DFT results

Calculations on PHF4 in Fmm2 with r²SCAN+rVV10 yield a bulk modulus of 13 GPa.
Calculations on BaPdF₆ in No. 166 with r2SCAN yield a bulk modulus of 57 GPa.
Calculations on chalcopyrite CuBS₂ with r2SCAN yield a bulk modulus of 123 GPa.
With r2SCAN, we obtain for BaScO₃ in No. 221 a bulk modulus of 127 GPa.
With r²SCAN+rVV10, we obtain for MgSn₂F₆ in No. 31 a bulk modulus of 31 GPa.
With r²SCAN+rVV10, we obtain for K2Li2Ba4Ag4Po3Te9 in Imm2 a bulk modulus of 33 GPa.
Calculations on Ti₄ZnSi₂B₄ in No. 65 with r2SCAN yield a bulk modulus of 174 GPa.
With r²SCAN+rVV10, we obtain for monoclinic Dy2O3 in C2/m a bulk modulus of 165 GPa. Experimentally, Dy2O3 (Mn2O3 type, Ia-3) has a bulk modulus of 149.51 GPa (polycrystal, 298 K, isothermal, resonance).
Calculations on SnPo in No. 225 with r²SCAN+rVV10 yield a bulk modulus of 46 GPa.
Calculations on RbLi2I2Br in Imm2 with r2SCAN yield a bulk modulus of 14 GPa.
With r²SCAN+U, we obtain for Ga2V4O13 in C2/m a bulk modulus of 142 GPa.
With r²SCAN+U, we obtain for MgMoO₄ in No. 11 a bulk modulus of 59 GPa.
Calculations on rhombohedral P with r²SCAN+D4 yield a bulk modulus of 67 GPa. Measurements on P (R-3m) find a bulk modulus of 46 GPa (rhombohedral, powder, high-pressure phase, extrapolated to zero pressure, diamond anvil XRD).
Calculations on Mn₃Te in No. 59 with r2SCAN yield a bulk modulus of 23 GPa.
With r2SCAN, we obtain for La₃Pd₆Ga₂ in No. 229 a bulk modulus of 78 GPa.
Calculations on PbBi₃ in No. 229 with r²SCAN+rVV10 yield a bulk modulus of 51 GPa.